First-principles data

compound; case; theory; remark; result
tetragonal rutile tin dioxide; tin-site magnesium, net spin 1 μB at charge -1 and 0 μB at charge -2; DD-r²SCAN; "the carrier changes its orbital on the way; from an extrapolated curve; such barriers missed their lab check, and real ones can be far lower"; Eb,p (classical, CC diagram, q = -2 before capture) 0.10 eV
AlN(10-10), with one NH2 on each top Al and one H on each top N; "band of the rock of CH3 bonded to N (mixed with the antisymmetric N-C stretch of CH3 bonded to N; the 3rd highest in wavenumber of 3 such; 6 modes per cell) at the reacting site after the step N-H* + Hf(NMe2)4 → N-Hf(NMe2)3* + HNMe2, 0.9 nm² cell"; r²SCAN+rVV10; "noisy force constants; the product may have lower forms"; "intensity-weighted centroid of the harmonic frequencies 1085 cm^-1; harmonic wavenumber with deuterium substituted for hydrogen 832 cm^-1"
reaction Hf(CH3O)(MeCp)2(CH3)* → Hf(CH3O)(MeCp)2(CH2)* + H* on Si-terminated HfSi(210) (axes b < c < a); -; harmonic transition-state theory on RPBE//rev-vdW-DF2; the reactant is unbound in this method, so this means little; "decadic logarithm of the forward rate coefficient in s⁻¹ at 200 °C -1.9; decadic logarithm of the forward rate coefficient in s⁻¹ at 300 °C 0.8; decadic logarithm of the forward rate coefficient in s⁻¹ at 400 °C 2.7"
non-crystalline In–Ga–Zn oxide with [In]:[Ga]:[Zn] = 3:2:1; "Ga atom (bonded to 5 O; 3.94 Å from the defect) at interstitial H (charge -1; as H on metal; nearest metals In at 1.8 Å, Ga at 1.9 Å, Ga at 2.3 Å, In at 2.6 Å and Ga at 3.7 Å)"; LAK on r²SCAN geometries; "such values missed their lab check; a learned potential made the glass; usually not the lowest form at this charge; includes a lasting rearrangement of the glass; the sign means little, as η is near 1"; NQCC C_Q for Ga-71 -10.8 MHz
clean NiAl(110) surface; ordered monolayer of the amine C12H27N (R-NH2 → RNH2*, R = dodecyl); rev-vdW-DF2; this kind of calculation missed its lab check; preferred areal density based on per-molecule energy (3.46 versus 4.33) 3.46 molecules/nm²
(100) surface of MgO, initially bare, where 5.7 O per nm² are each replaced by 2 F; recoil ejection of MgF from the surface, kick along the outward normal to the group MgF as a whole with ligands that it shared with its neighbours, which has 1 Mg-O, 3 Mg-F and 2 F-Mg bonds to the surface and whose Mg lies 0.16 Å below the highest atom, 1.41 nm² cell at 0 K, one trajectory after a recoil of 16.85 eV; r²SCAN molecular dynamics; -; "instantaneous restoring force experienced by the MgF moiety at time 50.87 fs 2.70 eV/Å; instantaneous restoring force experienced by the MgF moiety at time 61.46 fs 2.60 eV/Å; instantaneous restoring force experienced by the MgF moiety at time 73.65 fs 2.43 eV/Å; instantaneous restoring force experienced by the MgF moiety at time 89.45 fs 2.01 eV/Å; instantaneous restoring force experienced by the MgF moiety at time 108.72 fs 1.18 eV/Å; instantaneous restoring force experienced by the MgF moiety at time 131.62 fs 0.33 eV/Å"
gaseous Nb(tBu)Cl4; name: (tert-butyl)tetrachloroniobium; G0W0@ωB97X-D3(BJ)//ωB97X-D3(BJ); not checked against measurements; IE of occupied level 19, numbered from the top with degenerate levels merged 25.7 eV
single nickel atom on the (10-10) face of ruthenium; -; r²SCAN+rVV10; "this method missed its lab check on metal adatoms; the slab's magnetism may be an artefact"; Eb of the adatom relative to the free atom (negative = bound) -4.503 eV